DFT results

We ran r2SCAN+U on Ca2SnVO6 (P2_1/c, monoclinic) (T/K = 300) and found that its median MFP of heat-carrying phonons is 31 nm, its median group velocity of heat-carrying phonons is 3.8 km s⁻¹ and its median τ of heat-carrying phonons is 7.8 ps.
We ran r2SCAN+U on KCoO2 (P4/nmm, tetragonal) (T/K = 300) and found that its median MFP of heat-carrying phonons is 21 nm, its median group velocity of heat-carrying phonons is 2.9 km s⁻¹ and its median τ of heat-carrying phonons is 6.6 ps.
When La2Ni2O5 (C2/c, monoclinic) (T/K = 300) is calculated with r2SCAN+U, the median MFP of heat-carrying phonons is 20 nm, the median group velocity of heat-carrying phonons is 2.7 km s⁻¹ and the median τ of heat-carrying phonons is 6.4 ps.
When spinel Ho2CdS4 (T/K = 300) is calculated with r2SCAN+rVV10, the median MFP of heat-carrying phonons is 160 nm, the median group velocity of heat-carrying phonons is 2.1 km s⁻¹ and the median τ of heat-carrying phonons is 74 ps.